Computed values

## Co6Zr2B (Fm-3m), neutral Zr vacancy, 36-site supercell, all Δμ = 0 relative to the elemental phases
r²SCAN+rVV10 results
remark: doubtful: it includes the strain energy of another functional's geometry
formation energy: 4.9 eV

## Pb3La5Se (P6_3/mcm), neutral Pb vacancy, 36-site supercell, all Δμ = 0 relative to the elemental phases
optB88-vdW results
formation energy: 2.8 eV

## In5Rh6La (Cmmm), neutral Rh vacancy (14-fold site), 36-site supercell, all Δμ = 0 relative to the elemental phases
PBEsol results
formation energy: 0.7 eV

## Ge4Si11C (Cm), neutral Si vacancy (site 2 of 11), 32-atom cell, from the pure elements
r²SCAN results
remark: doubtful: it includes the strain energy of another functional's geometry
formation energy: 2.9 eV

## Co2NiTe4 (I4_1/amd), neutral Ni self-interstitial, 28-site supercell, all Δμ = 0 relative to the elemental phases
HSE06 results
remark: doubtful: it includes the strain energy of another functional's geometry
formation energy: 0.3 eV

## Nb2CN (P-6m2), neutral C-on-N antisite, 32-site supercell, all Δμ = 0 relative to the elemental phases
PBEsol+D3(BJ)-ATM results
formation energy: 1.7 eV

## AgPdSrBa (F-43m), neutral Sr vacancy, 32-site supercell, all Δμ = 0 relative to the elemental phases
r²SCAN+SOC results
formation energy: 1.4 eV

## Pd2ZrSi2 (Cmc2_1), neutral Zr vacancy, 30-site supercell, all Δμ = 0 relative to the elemental phases
r²SCAN-L results
remark: doubtful: it includes the strain energy of another functional's geometry
formation energy: 3.0 eV

## Cr2Ir9Ni (P4/mmm), neutral Ni-on-Cr antisite, 48-atom cell, from the pure elements
PBEsol results
formation energy: 1.2 eV

## HfTi2Ag2S6 (P-31m), neutral S vacancy, 33-site supercell, all Δμ = 0 relative to the elemental phases
PBEsol results
formation energy: 2.5 eV

## Al3As2Sb (P1), neutral As vacancy (site 1 of 4), 24-site supercell, all Δμ = 0 relative to the elemental phases
r²SCAN results
formation energy: 4.2 eV

## TiIn3 (I4/mmm), neutral In-on-Ti antisite, 36-atom cell, Ti-rich
SevenNet-l3i5 (machine-learned potential) results
formation energy: 0.9 eV

## BiPd6Ta (P4/mmm), neutral Pd-on-Bi antisite, 32-site supercell, all Δμ = 0 relative to the elemental phases
optB88-vdW results
remark: doubtful: it includes the strain energy of another functional's geometry
formation energy: -1.2 eV

## CaMgP (I4/mmm), neutral Mg vacancy, 30-atom cell, from the pure elements
LDA results
remark: doubtful: it includes the strain energy of another functional's geometry
formation energy: 0.5 eV

## Nb2CrMn (P4/mmm), neutral Mn vacancy, 32-atom cell, from the pure elements
r²SCAN+rVV10 results
formation energy: 2.1 eV

## Sc6Sb2P (P-62m), neutral Sc self-interstitial, 27-site supercell, all Δμ = 0 relative to the elemental phases
vdW-DF3-opt1 results
remark: doubtful: it includes the strain energy of another functional's geometry
formation energy: 2.7 eV

## Ti8C2N3 (C2/m), neutral Ti vacancy (next to 1 C and 3 N), 26-atom cell, from the pure elements
vdW-DF2 results
remark: doubtful: it includes the strain energy of another functional's geometry
formation energy: 3.1 eV

## In4TaTi5 (P4/mmm), neutral Ta vacancy, 40-site supercell, all Δμ = 0 relative to the elemental phases
PET-MAD-S 1.6 (machine-learned potential) results
formation energy: 2.4 eV

## Y4S3O4 (Amm2), neutral Y vacancy (site 2 of 3), 33-site supercell, all Δμ = 0 relative to the elemental phases
r²SCAN results
formation energy: 11.6 eV

## CdFe2O4 (I41/amd), neutral Cd vacancy, 28-atom cell, from the pure elements
TPSS results
remark: doubtful: it includes the strain energy of another functional's geometry
formation energy: 2.3 eV

## Cu5Zr (P6/mmm), neutral Cu vacancy (8-fold site), supercell size: 36 atoms, chemical potential limit: Cu-rich
PET-MAD-S 1.6 (machine-learned potential) results
formation energy: 1.3 eV

## Mg2Sc3Ni3 (P63/mcm), neutral Sc-on-Mg antisite, 32-atom cell, from the pure elements
LDA results
remark: doubtful: it includes the strain energy of another functional's geometry
formation energy: -0.3 eV

## SnMnAgSe4 (Imma), neutral Sn self-interstitial, 28-site supercell, all Δμ = 0 relative to the elemental phases
PET-OMat-S (machine-learned potential) results
formation energy: 0.3 eV

## Ta2WV2C5 (R3m), neutral vanadium vacancy (site 2 of 2), 40-site supercell, all Δμ = 0 relative to the elemental phases
HSE06 results
remark: doubtful: it includes the strain energy of another functional's geometry
formation energy: 4.4 eV

## IrFe3Si4 (R3), neutral Fe-on-Ir antisite, 32-site supercell, all Δμ = 0 relative to the elemental phases
LDA results
remark: doubtful: it includes the strain energy of another functional's geometry
formation energy: -0.1 eV

## Zn3Cd3Mg2S8 (Pm), neutral interstitial F atom, 32-site supercell, all Δμ = 0 relative to the elemental phases
r²SCAN results
formation energy: -2.3 eV

## GaNi2Pt (I-4m2), neutral Pt-on-Ni antisite (site 2 of 2), 32-site supercell, all Δμ = 0 relative to the elemental phases
HSE06 results
remark: doubtful: it includes the strain energy of another functional's geometry
formation energy: 0.1 eV

## CaP4 (P2_1/c), neutral P vacancy (3-fold site), supercell size: 30 atoms, chemical potential limit: Ca-rich
LAK results
remark: doubtful: it includes the strain energy of another functional's geometry
formation energy: 1.3 eV

## La8AsTe4S3 (R-3m), neutral La vacancy (next to 3 S and 3 Te), 32-site supercell, all Δμ = 0 relative to the elemental phases
rev-vdW-DF2 results
remark: doubtful: it includes the strain energy of another functional's geometry
formation energy: 2.5 eV

## Ga2RuCa (R-3m), neutral Ca vacancy, 32-site supercell, all Δμ = 0 relative to the elemental phases
HSE06 results
remark: doubtful: it includes the strain energy of another functional's geometry
formation energy: 3.1 eV

## TcCl3 (C2/m), neutral Cl-on-Tc antisite, 32-atom cell, Cl-rich
rev-vdW-DF2 results
remark: doubtful: it includes the strain energy of another functional's geometry
formation energy: -1.3 eV

## Ni7Ta (P-6m2), neutral Ni vacancy (site 3 of 3), supercell size: 24 atoms, chemical potential limit: Ta-rich
PET-OMAD-S (machine-learned potential) results
formation energy: 1.5 eV